Calculated properties

hexagonal TaNiSi(10-10) surface [P-62m], 21.2 Å slab by HISS → calculated band gap 0.00 eV
tetragonal Ti<sub>2</sub>InGa(110) surface [P4/mmm], 8.1 Å slab by r2SCAN+D3(BJ) → calculated band gap 0.00 eV
RbScGeCl6 [P312] by HSE06 → calculated band gap 4.41 eV
cubic BaBi<sub>3</sub>(311) surface [Pm-3m], 4.6 Å slab by HSE12s → calculated band gap 0.00 eV
Ba<sub>3</sub>In<sub>2</sub>Bi<sub>4</sub>, (010) surface slab, thickness t ≈ 7 Å (ordered-cell indices), Tl substitution at the outermost In sites by WC → calculated band gap 0.00 eV
monoclinic Sr<sub>4</sub>O<sub>3</sub>F<sub>2</sub> [C2/m] by HSEsol → calculated band gap 4.71 eV
orthorhombic BaAuGe<sub>2</sub>(100) surface [Cmcm], 11.8 Å slab by r2SCAN → calculated band gap 0.00 eV
orthorhombic Pd<sub>3</sub>Cu<sub>5</sub> [Cmmm] by OFR2 → calculated band gap 0.00 eV
tetragonal Ti<sub>4</sub>MnRh<sub>3</sub> [P4/mmm] by mBEEF → calculated band gap 0.00 eV
orthorhombic MgNiO<sub>3</sub>(100) surface [Pnma], 5.1 Å slab by HSEsol → calculated band gap 1.50 eV
Pd2Al, (001) film, about 15 Å thick, with Pt for the outermost Pd by PBEsol → calculated band gap 0.00 eV
tetragonal Ra<sub>2</sub>GeO<sub>4</sub>(001) surface [I4/mmm], 20.0 Å slab by HSE12s → calculated band gap 3.10 eV
cubic Zr<sub>3</sub>SnO<sub>8</sub> [P-43m] by GW (G0W0 from r2SCAN) → calculated band gap 5.76 eV
orthorhombic Y<sub>2</sub>Rh<sub>2</sub>Zn(010) surface [Immm], 5.8 Å slab by HSE03 → calculated band gap 0.00 eV
ilmenite-type zinc metagermanate [R-3] by HSE06 → calculated band gap 4.41 eV
LuAgTe2 [P-3m1], (11-20) surface, 10.6 Å film by r2SCAN → calculated band gap 1.25 eV
Tl3WO3F3 [R3] by r2SCANh → calculated band gap 4.24 eV
orthorhombic Mg<sub>4</sub>La<sub>2</sub>PtAg(110) surface [Amm2], 5.8 Å slab by HSE06 → calculated band gap 0.00 eV
orthorhombic AlBP<sub>2</sub>(100) surface [Pmn2<sub>1</sub>], 8.6 Å slab by SCAN+rVV10 → calculated band gap 1.65 eV
monoclinic Sr<sub>2</sub>Y<sub>2</sub>O<sub>5</sub> [C2/m] by HSE06 → calculated band gap 4.69 eV
orthorhombic CdHgS<sub>2</sub> [Pmc2<sub>1</sub>] by PBEsol+D3(BJ) → calculated band gap 0.23 eV
tetragonal Rh<sub>5</sub>Ni<sub>4</sub> [I4/mmm] by PBEsol → calculated band gap 0.00 eV
tetragonal PH<sub>4</sub>I [P4/nmm], 2D sheet, 1 layer thick by rVV10 → calculated band gap 3.71 eV
AgCuO2 [P21/c] by HSE06 → calculated band gap 0.98 eV
Ti<sub>5</sub>In<sub>4</sub>, (110) surface slab, ~7 Å thick, outermost In replaced by Sn by HSE06 → calculated band gap 0.00 eV
monoclinic Sr<sub>3</sub>Au<sub>2</sub>In<sub>7</sub> [C2/m] by HSE06 → calculated band gap 0.00 eV
monoclinic SiGe(010) surface [P2<sub>1</sub>/m], 7.8 Å film with H-terminated surfaces by HSE06 → calculated band gap 1.79 eV; vs expt.: Si0.5Ge0.5 (alloy, amorphous): optical gap = 1.45 eV (film, hydrogenated a-Si,Ge:H, about 50 at.% Ge, glow discharge, Tauc plot)
tetragonal YSc<sub>2</sub>N<sub>3</sub>(100) surface [P4/nmm], 4.9 Å slab by PBEsol → calculated band gap 0.00 eV
Sr3Cu4Al2 [C2/m], (110) surface, 8.0 Å film by r2SCAN → calculated band gap 0.00 eV
orthorhombic Ga<sub>2</sub>SeS [Pmn2<sub>1</sub>], 2D sheet, 1 layer thick by HSE06+D3 → calculated band gap 3.05 eV
orthorhombic Ca<sub>2</sub>Pd<sub>2</sub>Cu(100) surface [Fdd2], 9.6 Å slab by PBEsol → calculated band gap 0.00 eV
tetragonal RbAgC<sub>2</sub>(110) surface [P4/mmm], 9.5 Å slab by r2SCAN+rVV10 → calculated band gap 2.71 eV